- GaV₃B₅ (P6̄m2): GGA-PBE volume per atom 9 Å³ per atom
- GaHf₂Sb₃ (P4̄m2): r²SCAN bulk elastic modulus 101 GPa
- U₅Si₂P₂ (Cmce): r²SCAN total magnetic moment per atom 1.7 Bohr magnetons per atom
- NiTmSi (Pnma): GGA-PBE (remark: 4f moments left out) total magnetic moment per atom 0.0 Bohr magnetons per atom
- AlNiSc (Cmcm): GGA-PBE E_form -0.6 eV/atom
- CuLiF₆ (Fm3̄m), no spin: r²SCAN calculated Eg^dir 0.58 eV
- FeLiP (P4/nmm): r²SCAN+rVV10 volume per atom 14 Å³ per atom
- MgKAs (P4/nmm): r²SCAN E_form -0.9 eV/atom
- Ra2AgO4 (I4/mmm): GGA-PBEsol total magnetic moment per atom 0.0 Bohr magnetons per atom
- FeCuLi₂O₄ (P2₁/m): r²SCAN+U E_form -1.6 eV/atom
- KBC₄N₄ (I4₁/a): r²SCAN E_form 0.0 eV/atom
- Mg(ClO4)2·6H2O (Pmn21): r²SCAN+D3 density ρ 2.06 g/cc, energy above the convex hull of competing phases 25 meV atom⁻¹; vs observed: density 1.98 g/cm³
- YCsSiS₄ (P2₁2₁2₁): HSEsol volume per atom 26 Å³ per atom
- KCsGeI₆ (I4̄): HSE calculated Eg^dir 0.78 eV
- GeO₂ (Pnma): r²SCAN+rVV10 calculated band gap 3.4 eV; vs observed: GeO2 (rutile, P42/mnm): band gap 4.68 eV
- BeMnBaAs₂ (P4/nmm): r²SCAN+rVV10 volume per atom 21 Å³ per atom
- AgCsO₂ (Cmcm): r²SCAN clamped-ion permittivity ε∞ computed with the r2SCAN functional 3.78
- CoMnS2 (R3m): r²SCAN+rVV10 largest atomic magnetic moment 3.99 Bohr magnetons, energy advantage of parallel spin alignment over the best alternative arrangement -250.2 meV per magnetic atom
- Ru₅Nb₃B₂ (P4/mbm): r²SCAN E_form -0.5 eV/atom
- LuAlO3 (R3c): HSE calculated band gap 7.0 eV
- Au₃Ba₂Ra₄As₃ (I4/mmm): HSE calculated Eg^dir 1.20 eV
- CoS (F-43m), transition: Néel: r²SCAN fit to orders, Monte Carlo Néel temperature TN from a fit to the energies of magnetic orderings 284 K; vs observed: CoS (P63/mmc): Néel temperature 358 K
- Al₂Au₂U (C2/m): r²SCAN total magnetic moment per atom 0.6 Bohr magnetons per atom
- SnNiGd₂O₆ (P2₁/c): r²SCAN bulk elastic modulus 174 GPa